Calculated properties

Compound, Space group, System, Functional, Remark, Result
amorphous In-Ga-Zn oxide (In:Ga:Zn = 5:1:3), -, "O atom (neighbours Ga at 1.86 Å (which has 4 O), In at 2.09 Å (4 O), In at 2.37 Å (6 O), In at 2.43 Å (6 O); 3.34 Å from the defect) at an O vacancy (charge +1; the missing O was bonded to 4 In; nearest metals In at 2.0 Å, In at 2.4 Å, In at 2.6 Å, In at 2.6 Å and Zn at 3.3 Å)", HSE06 on r2SCAN geometries, a learned potential made the glass; it may ionize in a larger cell, net s spin on the atom (in its PAW sphere) 0.007 electrons; net p spin on the atom (in its PAW sphere) 0.059 electrons
gaseous Ti(NH2)3(NMe2), -, name: triamido(dimethylamido)titanium, ωB97X-D3(BJ), -, shortest Ti-N distance (center to ligand) 1.868 Å; longest Ti-N distance (center to ligand) 1.907 Å; smallest N-Ti-N angle 108 degrees; largest N-Ti-N angle 115 degrees
dissociation of adsorbed CH3NC(CH3)NC into adsorbed CH2NC(CH3)NC and H on Ru(0001), -, -, r2SCAN+rVV10//rev-vdW-DF2, the same calculation in rev-vdW-DF2 missed its lab check, activation barrier from the adsorbed reactant 0.43 eV
polar orthorhombic (Pca21) ZrO2 with Mg on 3.12% of the cation sites and Mo on 3.12% of the cation sites, -, "stress-free, one quasi-random Zr30MgMoO64 cell", r2SCAN+rVV10, -, mean Born effective charge of Mg 2.44 e; mean Born effective charge of Zr 5.38 e; mean Born effective charge of Mo 6.51 e; mean Born effective charge of O -2.66 e
N_O in amorphous In-Ga-Zn-O (In:Ga:Zn = 3:2:1), -, "O site, d(O–Ga) = 1.85, 1.97 Å and d(O–In) = 2.25, 2.63 Å in the pristine structure", DFT (r2SCAN), "a learned potential made the glass; not checked against measurements, and a related check on crystals missed; a single hole may be bound too weakly; one site in one model; includes a lasting rearrangement of the glass", transition level below conduction band (0/-1) 1.04 eV; transition level above valence band (0/-1) 0.41 eV
monoclinic HfO2, P21/c, "vacancy of Hf, net spin 1 μB at charge -3 and 0 μB at charge -4", r2SCAN + one-dimensional multiphonon theory with HSE06 coupling, "one charge is never the lowest (negative U); the host also self-traps holes; from an extrapolated curve; other routes probably dominate; such values missed their lab check badly, and real capture can be far faster", direct multiphonon capture cross-section at 300 K (hole capture at charge -4) 1.2e-14 cm²
Al7 B1 N8, #8, "S_N defect, ordered alloy structure, 2a position with a local environment of 1 B and 3 Al, site–neighbour distances averaging 1.83 Å", DFT (r2SCAN), "this charge state isn't settled; may be far off, from a poor partition", Bader charge of the S atom (defect charge +1) -1.64 e; Bader charge of the S atom (defect charge -1) -1.73 e
alpha-Al2O3, R-3c, "K on Al's site, charge -2, K relaxed off the site, no free-carrier scattering, 1e20 defects/cm³, averaged over directions", r2SCAN + T-matrix and Boltzmann transport, this method missed its lab check on dopants that give free carriers, lattice thermal conductivity at 300 K (with only the defect's mass change) 38.7 W/(m K)